Simulation summary

When the reaction Ru(PhEt)(chd)* → Ru(cyclo[C(CH2CH2)CHCHCHCHCH])(chd)* + H* on Ru(10-15) (PhEt: ethylbenzene, chd: 1,3-cyclohexadiene) is calculated with rev-vdW-DF2, the TS C···H distance (bond cleavage) is 1.49 Å, the imaginary frequency of the transition state (magnitude, rigid slab) is 872 cm^-1, the net atomic Bader charges summed over the adsorbate in the transition state is -0.83 e and the zero-point vibrational energy correction to the forward reaction barrier is -0.13 eV. We ran rev-vdW-DF2 on the surface step N(CH₃)₂* + O* → CH₃NCH₂* + OH* on the (111) face of copper and found that its TS C···H distance (bond cleavage) is 1.27 Å, its H-O bond length in the transition state (forming bond) is 1.36 Å, its imaginary frequency of the transition state (magnitude, rigid slab) is 1134 cm^-1, its net atomic Bader charges summed over the adsorbate in the transition state is -0.95 e and its zero-point vibrational energy correction to the forward reaction barrier is -0.14 eV.